Computed values

| crystal | symmetry | system | method | result |
|---|---|---|---|---|
| SnPt3Se8 | P-3m1 | neutral Pt vacancy (site 2 of 2), 36-atom cell | HSE06+D3(BJ) | electronic density of states near the Fermi level (within about 0.4 eV) 0.242 states/eV per atom |
| NbMoCr$_{4}$ | No. 216 | - | r2SCAN+rVV10 | electronic density of states near the Fermi level (within about 0.4 eV) 1.197 states/eV per atom |
| Ti$_{2}$CrCo | No. 225 | Nb$_\text{Ti}$ defect, 1 out of 16 | PBEsol | electronic density of states near the Fermi level (within about 0.4 eV) 1.037 states/eV per atom; spin polarization P close to the Fermi level -20.94 %; total magnetization of the cell 3.308 Bohr magnetons; largest atomic spin magnetic moment 0.474 Bohr magnetons |
| 4Hb-TaS$_{2}$ | - | - | TM | electronic density of states near the Fermi level (within about 0.4 eV) 0.517 states/eV per atom |